DFT results

r²SCAN+U gives FeNbO3F (P2_1/m) a mean on site force constant (Fe) of 143 N/m, a mean on site force constant (Nb) of 606 N/m, a mean on site force constant (O) of 238 N/m and a mean on site force constant (F) of 97 N/m. r²SCAN+rVV10 predicts that KHo2CuSe4 (Cmcm) has a mean on site force constant (K) of 40 N/m, a mean on site force constant (Ho) of 118 N/m, a mean on site force constant (Cu) of 63 N/m and a mean on site force constant (Se) of 108 N/m. r²SCAN+U gives MnV2O6 (manganese(II) metavanadate) (C2/c) a mean on site force constant (Mn) of 134 N/m, a mean on site force constant (V) of 747 N/m and a mean on site force constant (O) of 243 N/m. r²SCAN+rVV10 gives RbCeTe2 (R-3m) a mean on site force constant (Rb) of 30 N/m, a mean on site force constant (Ce) of 95 N/m and a mean on site force constant (Te) of 65 N/m.